{"formula": "Al2O3(1-102) (α phase, clean surface)", "case": "ordered monolayer of C6H6O (R-OH → RO* + H*, R = phenyl, H* on a surface anion), coverage 2.74 molecules nm⁻², 2 per surface cell", "xc": "rev-vdW-DF2", "remark": "not checked against measurements", "reaction energy per molecule (from the uncoated surface and the gas, negative if favourable) [eV]": -2.14, "reaction energy per area (from the uncoated surface and the gas, negative if favourable) [eV/nm²]": -5.9}
{"formula": "(001)-oriented polar orthorhombic Hf0.5Zr0.5O2 (space group Pca2_1) between short-circuited nitrogen-terminated TiN(111) electrodes", "case": "8 cation planes thick, ordered alloy, rock-salt TiN strained to fit the film, abrupt single-domain model, polarization counted from cubic fluorite, with 1 O removed for each outermost cation at its top interface, at the top electrode", "xc": "RPBE on r²SCAN+rVV10 geometries", "remark": "the same calculation in r2SCAN+rVV10 missed its lab check; an electrode reconstructed; includes any change in the interface's bonding", "change in the electron barrier on polarization switching (pointing away from the electrode minus toward it) [eV]": 1.54}
{"formula": "Au(111) (clean surface)", "case": "ordered monolayer of the phosphonic acid C12H11O3P (R-PO(OH)2 → RPO3H* + ½ H2, R = biphenyl-4-yl), coverage 3.43 molecules nm⁻², 1 per surface cell", "xc": "optB88-vdW on rev-vdW-DF2 geometries", "remark": "not checked against measurements; without the herringbone reconstruction", "reaction energy per molecule (from the uncoated surface and the gas, negative if favourable) [eV]": -1.30}
{"formula": "reaction Ru(CH2CHCHCH2)(PhEt)* → Ru(CH2CHCHCH2)* + PhEt* on Ru(0001) precovered with 5.0 O per nm²", "case": "1.59 nm² cell, PhEt: ethylbenzene", "xc": "rev-vdW-DF2", "remark": "this method missed its lab check on clean surfaces' barriers; a pose with a barely broken bond is lower; an adsorbed state may be short-lived", "activation barrier from the adsorbed reactant [eV]": 0.14}
{"formula": "In2O3 (amorphous)", "case": "reaction In-O + NH3 → In-NH2 + H-O of one molecule with one In-O bond, one typical reaction site, bond length 2.24 Å, first shell of the attacked In: 6 O, of the leaving O: 4 In at 99°, 100° and 103° to the bond", "xc": "r²SCAN+rVV10", "remark": "a learned potential made the glass; other bonds change too; the attacked bond doesn't fully break; includes a lasting rearrangement of the glass", "zero-point correction to the reaction energy (from the free gas and the empty glass) [eV]": 0.11}
{"formula": "AlHMe2 adsorbed on Si(111), with one H on each top Si atom", "case": "molecular adsorbate, areal density 0.87 nm⁻²", "xc": "r²SCAN+rVV10", "remark": "not checked against measurements; counts from the monomer, though the vapour can be largely dimers", "adsorption energy (negative if bound) [eV]": -0.44}
{"formula": "2H-aluminium nitride", "case": "Hf–Hf defect pair (Hf_Al–Hf_Al), charge 0, spin 1, about Cs symmetry, nucleus: Al with 4 N at 1.84 to 1.90 Å, 3.19 Å from the atom with the most spin, mean of 2 alike", "xc": "HSE06", "remark": "the ground state is unsure", "quadrupole coupling eQVzz/h of ²⁷Al [MHz]": 2.86, "field-gradient asymmetry η": 0.61, "net spin on the atom (in its Voronoi cell) [electrons]": 0.012, "net s spin on the atom (in its PAW sphere) [electrons]": 0.005, "net p spin on the atom (in its PAW sphere) [electrons]": 0.005, "net d spin on the atom (in its PAW sphere) [electrons]": 0.001}
{"formula": "an extra Pt atom in hydrogenated amorphous silicon carbonitride (SiCN:H) with 39% H", "case": "charge +1, Fermi level at mid-gap, mean over cells' lowest sites", "xc": "r²SCAN+rVV10 on r²SCAN geometries", "remark": "not checked against measurements; the glass is a bond-switching model", "solution energy (against bulk Pt) [eV]": 2.45, "solution energy (against a free Pt atom) [eV]": -3.66}
{"formula": "the reaction Cu(iPr-amd)* → Cu(CH3CH(CH2)NC(CH3)NCH(CH3)CH3)* + H* on Al-terminated θ-CuAl2(001) precovered with 5.5 C2H5 per nm²", "case": "1.83 nm² cell, iPr-amd: N,N'-diisopropylacetamidinate", "xc": "optB88-vdW//rev-vdW-DF2", "remark": "the same calculation in rev-vdW-DF2 missed its lab check on clean surfaces' barriers; the surface itself rearranges; the layer rearranges into a higher form than its reference, and a lower one may exist; an adsorbed state may be short-lived", "activation barrier from the adsorbed reactant [eV]": 1.96}
{"formula": "diamond-cubic germanium", "sg": "#227", "case": "substitutional Mn atom, at the measured lattice, charge -2, spin 5/2, about Td symmetry, nucleus: Ge with 4 Ge at 2.44 to 2.45 Å, 6.19 Å from the atom with the most spin, mean of 12 alike", "xc": "PBEsol on HSE06 geometries", "remark": "the isotropic part lacks core polarization", "isotropic ⁷³Ge hyperfine coupling a [MHz]": -2.46, "axial ⁷³Ge hyperfine coupling b (A∥ = a + 2b) [MHz]": -0.12}
{"formula": "W(110) with 0.5 ML O in threefold hollows, (2×1)", "case": "recoil ejection of W from the surface, outward kick perpendicular to the surface on the W atom (10 W-W plus 2 W-O surface bonds, 1.14 Å below the top atom), 1.13 nm² supercell at 0 K", "xc": "r²SCAN molecular dynamics", "remark": "this method missed its lab check on differences between elements' cohesive energies; the free atom's calculated spin isn't the real one's; it probably has to squeeze past another atom; from the kinematics of one elastic head-on hit from behind, so not a sputtering threshold", "minimum He ion energy to give the threshold recoil [eV]": 166, "minimum Ne ion energy to give the threshold recoil [eV]": 38.9, "minimum Ar ion energy to give the threshold recoil [eV]": 23.6, "minimum Kr ion energy to give the threshold recoil [eV]": 16.1, "minimum Xe ion energy to give the threshold recoil [eV]": 14.3, "minimum electron energy to give the threshold recoil [keV]": 692}
{"formula": "fivefold-coordinated site on GaF3(01-12)", "case": "reaction Ga(en)* + 3 F* → Ga vacancy + GaF3(en)(g) (en = ethylenediamine) at a top Ga atom (originally bonded to 5 F), cell area 2.01 nm²", "xc": "RPBE//r²SCAN+rVV10", "remark": "not checked against measurements", "desorption energy of the etch product [eV]": 2.50}
{"formula": "4H-carborundum", "sg": "#186", "case": "Ti–As defect pair (Ti_Si–As_Si), 4H polytype, charge 0, spin 1/2, on the hexagonal site of Si and the quasi-cubic site of Si, about Cs symmetry, nucleus: C with 3 Si at 1.83 to 1.84 Å and 1 Ti at 2.07 Å, 2.07 Å from the atom with the most spin", "xc": "HSE06", "principal ¹³C hyperfine value (smallest in size) [MHz]": -7.18, "principal ¹³C hyperfine value (middle in size) [MHz]": -9.70, "principal ¹³C hyperfine value (largest in size) [MHz]": -12.2, "core-polarization part of the isotropic ¹³C hyperfine coupling [MHz]": 0.53}
{"formula": "cubic aluminium", "sg": "#225", "case": "vacancy-trapped helium, p(He) = 1 bar, vacancies in thermal equilibrium, compound formation neglected", "xc": "r²SCAN+rVV10 on rescaled r²SCAN geometries", "remark": "not checked against measurements", "log10 of the solubility in He atoms per host atom (100 °C)": -32.5, "log10 of the solubility in He atoms per host atom (400 °C)": -20.6, "log10 of the solubility in He atoms per host atom (800 °C)": -15.1}
{"formula": "amorphous InGaZnO4 with a surface OH density of 6.9 nm⁻²", "case": "reaction O-H* + SnBr4 → O-SnBr3* + HBr (first ligand exchange), simulation cell of area 1.16 nm²", "xc": "RPBE//r²SCAN+rVV10", "remark": "not checked against measurements; one patch of a glass that a learned potential made", "adsorption energy before reaction (negative if bound) [eV]": 0.12, "reaction energy (from the separated reactants to the separated products, at the best site found) [eV]": 1.12}
{"formula": "hafnium zirconate", "sg": "#7", "case": "H–Mg defect pair (H_i–Mg_Hf), spin state with total moment 0 μB for defect charge +1 and 1 μB for defect charge 0", "xc": "DD-r²SCAN", "remark": "one charge is never the lowest (negative U)", "transition level above valence band (+1/0) [eV]": 1.80, "transition level below conduction band (+1/0) [eV]": 4.53}
{"formula": "Ir(cyclo[CH2CHCHCHCHCH])(methylcyclopentadienyl)* → Ir(methylcyclopentadienyl)* + cyclo[CH2CHCHCHCHCH]* on the Ir(111) surface", "xc": "harmonic transition-state theory on optB88-vdW//rev-vdW-DF2", "remark": "the same calculation in rev-vdW-DF2 missed its lab check on barriers; an adsorbate's ring lies on the surface, and has nearly left its metal; the barrier may be far too high, as the path may not begin at the reactant's lowest pose", "log10 of the forward rate constant in s⁻¹ (200 °C)": 6.8, "log10 of the forward rate constant in s⁻¹ (300 °C)": 8.0, "log10 of the forward rate constant in s⁻¹ (400 °C)": 8.9}
{"formula": "amorphous indium zinc oxide with an atomic In:Zn ratio of 1:5", "case": "Zn atom (bonded to 4 O; 3.58 Å from the defect) at an O vacancy holding one H (charge +1; as H on metal; the missing O was bonded to 2 In and 2 Zn; nearest metals Zn at 1.9 Å, In at 2.2 Å, In at 2.4 Å, Zn at 2.7 Å and Zn at 3.6 Å)", "xc": "r2SCAN", "remark": "not checked against measurements; a learned potential made the glass; without the cell's charged background, about 0.2 eV higher per unit of positive charge; with the core hole its sign may differ", "initial-state Zn 1s binding-energy shift (relative to its element's mean in the defect-free film) [eV]": -0.19, "initial-state Zn 1s binding-energy shift (relative to the same atom without the defect) [eV]": 0.00}
{"formula": "amorphous InGaZnO_x (In/Ga/Zn molar ratio 1/2/1)", "case": "O atom (neighbours Ga at 1.83 Å (which has 4 O), Zn at 1.97 Å (5 O), In at 2.05 Å (5 O); 3.6 Å from the defect) at an O vacancy (charge 0; the missing O was bonded to 2 Ga and 2 Zn; nearest metals Ga at 1.3 Å, Zn at 1.8 Å, Zn at 2.0 Å, Ga at 2.4 Å and Ga at 3.2 Å)", "xc": "HSE06 ΔSCF on r²SCAN geometries", "remark": "not checked against measurements; a learned potential made the glass; includes a lasting rearrangement of the glass", "core-level O 1s binding-energy shift (relative to its element's mean in the defect-free film) [eV]": 0.21}
{"formula": "α-quartz silicon(IV) oxide", "case": "Ga–Al defect pair (Ga_Si–Al_Si), charge -1, spin 1/2, about C1 symmetry, nucleus: Ga with 4 O at 1.78 to 1.90 Å, part of the defect, 1.9 Å from the atom with the most spin", "xc": "DD-PBE0 on HSE06 geometries", "quadrupole coupling eQVzz/h of ⁶⁹Ga [MHz]": 34.6, "net spin on the atom (in its Voronoi cell) [electrons]": -0.005}
{"formula": "NH2/NH-terminated β-Si3N4(0001) (6.0 NH2/nm², 6.0 NH/nm²)", "case": "etch step (*N)2(*NH)SiH + HCl(g) → (*N)2(*NH)SiCl + H2(g) (HCl replacing H), in-plane cell area of 1.50 nm²", "xc": "HSE06-D3(BJ)//r²SCAN+rVV10", "remark": "not checked against measurements; a proton is already shared or passed in the adsorbed state", "adsorption energy before reaction (negative if bound) [eV]": -1.16}
{"formula": "reaction of the HF2⁻ anion with Si(GeH3)(OH)2–GeH3 (model compound for SiGe) that cleaves the Si–Ge linkage in water", "case": "1 extra explicit H2O, etchant concentration 1 mol/L, stepwise via adduct", "xc": "PBE0-D3(BJ)/SMD//B3LYP-D4", "remark": "this method missed its lab check; the change with temperature is unreliable; with so few waters the barrier may be far off; ωB97M-V's barriers for Ge and SiGe are far above those from measured etch rates", "log10 of the Eyring rate per bond in s⁻¹ (80 °C, 1 mol/L of etchant)": 3.8}
{"formula": "Ni(111) (clean surface)", "case": "ordered monolayer of the thiol C12H26S (R-SH → RS* + ½ H2, R = dodecyl), coverage 5.5 molecules nm⁻², 2 per surface cell", "xc": "rev-vdW-DF2", "remark": "this kind of calculation missed its lab check; such changes were mostly too negative; not fully relaxed", "change in work function on coating [eV]": -1.76}
{"formula": "cubic gallium monoarsenide", "case": "substitutional Ta impurity at the Ga site, spin state with total moment 0 μB for defect charge +2 and 1 μB for defect charge +1", "xc": "DD-r²SCAN + one-dimensional multiphonon theory with HSE06 coupling", "remark": "other routes probably dominate; such values missed their lab check badly, and real capture can be far faster", "direct multiphonon capture cross-section at 300 K (hole capture at charge +1) [cm²]": 7.3e-19}
{"formula": "EtSH adsorbed on bare tetragonal SrTiO3(001), TiO2-ended", "case": "molecular adsorbate, areal density 0.83 nm⁻²", "xc": "r²SCAN+rVV10", "remark": "the real surface's reconstruction is left out", "net Bader charge on the adsorbate [e]": 0.08, "vacuum level shift on adsorption [eV]": -0.44}
{"formula": "first-order saddle point on the gas-phase ligand-exchange pathway from MoI4 + BCl3 to MoClI3 + BCl2I", "case": "step 1 of the 2-step triplet mechanism", "xc": "ωB97X-D3(BJ)", "B-I distance (bond that the reaction forms) [Å]": 2.62, "B-I Mayer bond order (bond that the reaction forms)": 0.42}
{"formula": "gas-phase dissociative electron attachment e⁻ + GeMe(OMe)2 → Ge(OMe)2 + CH3⁻", "xc": "CCSD(T)//ωB97X-D3(BJ)", "remark": "not checked against measurements", "thermochemical threshold energy at 0 K [eV]": 0.90}
{"formula": "free-standing 6-cation-layer (01-11) slab of hexagonal P-3m1 La2O3", "case": "Miller indices referred to a 3.9 × 3.9 × 6.1 Å cell, 2×1 surface cell, 3 HF adsorbed per 55 Å² cell on each surface", "xc": "r²SCAN+rVV10", "remark": "not checked against measurements; sensitive to the arrangement of H; the k-mesh can miss a band edge", "electron affinity (from the bulk band edge, mean of both faces) [eV]": 1.50}
{"formula": "short-circuited Ru(0001)/Hf0.5Zr0.5O2(111)/Ru(0001) capacitor with a polar Pca2_1 film", "case": "6 cation planes thick, ordered alloy, hcp Ru strained to fit the film, abrupt single-domain model, polarization counted from cubic fluorite, with W in place of the metal of the electrode's first plane at its top interface, polarized away from the top interface, at the interface that the polarization points away from", "xc": "r²SCAN+rVV10", "remark": "not checked against measurements", "areal density of contacts from the film's Hf to the electrode's W [per nm²]": 17.7, "shortest length of contacts from the film's Hf to the electrode's W [Å]": 3.03, "mean length of contacts from the film's Hf to the electrode's W [Å]": 3.43}
{"formula": "wurtzite gallium mononitride", "sg": "#186", "case": "substitutional Pb impurity at the Ga site, charge +1, atom: N with 3 Ga at 1.96 Å and 1 Pb at 2.14 Å, 2.1 Å from the defect", "xc": "HSE06 ΔSCF on r²SCAN geometries", "remark": "such values missed their lab check", "core-level N 1s binding-energy shift (relative to the perfect crystal) [eV]": 0.67}
{"formula": "transition state of the gas-phase ligand exchange Ni(acac)2 + SiH3N(CH3)2 → Ni(N(CH3)2)(acac) + SiH3OC(CH3)(CHC(CH3)(O))", "case": "triplet path, step 1 of 2; acac: acetylacetonate", "xc": "ωB97X-D3(BJ)", "Ni-O distance (bond that the reaction breaks) [Å]": 2.01, "Ni-O Mayer bond order (bond that the reaction breaks)": 0.44, "Si-N distance (bond that the reaction breaks) [Å]": 1.99, "Si-N Mayer bond order (bond that the reaction breaks)": 0.65, "Ni-N distance (bond that the reaction forms) [Å]": 1.99, "Ni-N Mayer bond order (bond that the reaction forms)": 0.55}
{"formula": "gaseous CuCl", "case": "name: copper monochloride", "xc": "r²SCAN-D4//ωB97X-D3(BJ)", "adiabatic electron affinity [eV]": 1.56}